| Formula | Space group | System | Method | Result |
|---|---|---|---|---|
| rhombohedral ordered In0.4Ga0.2Al0.4Sb | #160 | - | PET-OMat-S (machine-learned potential) | lowest zone-centre optic mode frequency (negative when imaginary) 27.41 1/cm |
| orthorhombic GaB2As3 (100) | #44 | 3.6 Å film | PBE0@PBE | theoretical minimum vertical band gap 3.102 eV |
| α-HAlO2 (010) | - | 4.3 Å film | HSE06@PBE | CBM depth below vacuum 4.1 eV |
| rutile MoO2 (100) | #136 | 11.5 Å film | DFT (PBE) | net magnetization 0.3 Bohr magnetons per atom |